DFT results

At the rev-vdW-DF2 level, an orthorhombic Rh3Ga(1 0 0) slab in Pmmn, no. 59 (8.7 Å slab) shows a density of electronic states g(E) within roughly 0.2 eV on either side of the Fermi level of 1.156 states/eV per atom.
At the PET-OMat-S+D3(BJ) (machine-learned potential) level, Ga-site Cd (site 3 of 4) in monoclinic ordered GaP0.125As0.875 in P2, no. 3 (substituted fraction x = 1/16) shows a substitution energy of 0.9 eV.
According to r²SCAN, the (11-20) surface of MnPtGe in P-6m2 (10.6 Å film) has a γ_surf of 1.3 J/m^2.
According to r²SCAN, As substituting for Ti in BaTiO3 in Amm2 (1 in 6) (remark: doubtful) has a total spin moment per cell of 1 μB.
At the PBEsol level, Mg-site Al in rhombohedral MgZrO3 in R-3, no. 148 (substituted fraction x = 1/8) shows a total spin moment per cell of 1 μB and a highest spin magnetic moment among all atomic sites of 0.140 μB.
According to SevenNet-l3i5 (machine-learned potential), ZrTiNb2Ni4Si8 in I4mm has a polycrystalline shear wave velocity of 3.518 km/s and an elastic Debye temperature θD of 486.2 K.
At the rVV10 level, monoclinic Mo3SeS3Te2 in Cm, no. 8 shows a heat of formation of -0.6 eV atom⁻¹.
According to HISS, the (010) surface of RbKSe5 in Cm (8.4 Å film) (remark: doubtful: it includes the strain energy of another functional's geometry) has a γ_surf of 0.2 J/m^2.
At the BEEF-vdW level, a neutral Ti vacancy (site 3 of 3) in Ti5Ga2N3 in R-3m (40-atom cell, from the pure elements) (remark: doubtful: it includes the strain energy of another functional's geometry) shows a defect formation enthalpy ΔHf of 2.7 eV.
At the PBEsol level, a neutral Co vacancy (site 2 of 4) in Co7Ge4 in P-6m2 (33-atom cell) shows a mean outward relaxation of the nearest neighbours around the defect of -0.029 Å and a maximum host-atom displacement Δr_max of 0.319 Å.
According to optB88-vdW, Mg-site Al in orthorhombic Mg2LaPd in Cmcm, no. 63 (substituted fraction x = 1/12) has a density of electronic states g(E) within roughly 0.4 eV on either side of the Fermi level of 0.548 states/eV per atom.
According to r²SCAN, Zr-site Hf in tetragonal Zr4RhCo in I422, no. 97 (substituted fraction x = 1/16) has a lattice parameter along the a axis of 6.404 Å, a length of lattice vector c of 5.598 Å, a mean dopant–neighbour distance over the 15 closest atoms of 3.195 Å and a ΔV/V (per-atom volumes) of -0.188 %.